{"compound": "GaAs", "space_group": "F-43m", "system": "undissociated screw dislocation with interstitial Zn at its core,, Burgers vector 1/2⟨110⟩, line along ⟨110⟩, core structure: glide set, reconstructed with a double period, one defect per 16.0 Å of line", "method": "r2SCAN", "remark": "this method missed its lab check in Si", "segregation energy to the dislocation with EF at VBM + 0.14 eV, sign chosen so that positive means attraction [eV]": 1.53, "segregation energy to the dislocation with EF at VBM + 0.79 eV, sign chosen so that positive means attraction [eV]": 2.35}
{"compound": "anatase TiO2 with 2 In for Ti and 1 O vacancy in 24 formula units", "system": "lowest arrangement found, stress-free", "method": "PBEsol", "remark": "the same calculation in r2SCAN+rVV10 missed its lab check; the rutile cell can't hold a distortion that may lower it; these methods wrongly put other TiO2 phases below rutile", "total energy with respect to the rutile phase [meV per formula unit]": -44.2}